Computed values

dissociative electron ionisation of an isolated MoCl5(NCO) molecule into MoCl4(NCO)⁺, atomic chlorine and 2 outgoing electrons
functional: PBE0-D3(BJ)//ωB97X-D3(BJ)
remark: not checked against measurements
thermochemical threshold at 0 K: 10.26 eV

amorphous In-Ga-Zn-O (In:Ga:Zn = 1:2:1), Ga atom (bonded to 4 O; 2.89 Å from the defect) at interstitial H (charge +1; as a hydroxyl; nearest metals Ga at 2.3 Å, Zn at 2.4 Å, Ga at 2.5 Å, Zn at 2.7 Å and Ga at 2.9 Å)
functional: DFT-r2SCAN
remark: such values missed their lab check; a learned potential made the glass
quadrupole interaction constant C_Q of the ⁷¹Ga nucleus: 31.9 MHz
quadrupolar asymmetry parameter η_Q: 0.58